First-principles data

Task: estimate the transition-state theory on rev-vdW-DF2//r2SCAN+rVV10 result for the reaction Si-H* + InMe3 → Si-InMe2* + CH4 (ligand exchange on a hydrogen-ended surface) on Si(100)-(2×1)-H with singly H-terminated dimer atoms (1.18 nm² surface cell) (remark: not checked against measurements).
Answer: log10 of the rate constant of crossing the barrier in s⁻¹ (from the adsorbed state, 300 °C) 3.7 and log10 of the rate constant of crossing the barrier in s⁻¹ (from the adsorbed state, 400 °C) 4.9

Task: estimate the r2SCAN + T-matrix and Boltzmann transport result for Ca_Hf in m-HfO2 ([defect] = 1×10²⁰ cm⁻³, q = -2, ignoring scattering from mobile carriers) (remark: this method missed its lab check on dopants that give free carriers; the defect's scattering is probably a little low; the host's anharmonic force constants fit less well than usual).
Answer: mean phonon-defect scattering rate (1.5 THz) 2.0 ns⁻¹, mean phonon-defect scattering rate (2 THz) 5.7 ns⁻¹, mean phonon-defect scattering rate (3 THz) 28 ns⁻¹, mean phonon-defect scattering rate (4 THz) 65 ns⁻¹, mean phonon-defect scattering rate (6 THz) 88 ns⁻¹ and mean phonon-defect scattering rate (8 THz) 91 ns⁻¹

Q: What does DFT-LDA give for a periodic stack of TiO2 and HfO2 (100) layers sharing one rutile lattice (3 and 3 cation planes in turn, stress-free, space group P2, the ideal rutile cell's axes, single domain at 0 K and fixed strain) (remark: the same calculation in r2SCAN+rVV10 missed its lab check; the cell is polar, so this may be a frozen ferroelectric's response; undoped rutile TiO2 comes out much too soft)?
A: The mean static permittivity is 40.7, the static permittivity normal to the layers is 37.9, the static permittivity along a is 37.9, the static permittivity along b is 45.3 and the static permittivity along c is 39.0.

Task: estimate the r2SCAN+rVV10 on rescaled r2SCAN geometries result for the C–vacancy complex in Cu [Fm-3m, #225] (equilibrium vacancies, 1 bar CH4 + 1 bar H2, compound formation excluded) (remark: not checked against measurements).
Answer: log10 of the solubility in C atoms per host atom (100 °C) -54.7, log10 of the solubility in C atoms per host atom (400 °C) -27.5 and log10 of the solubility in C atoms per host atom (800 °C) -14.6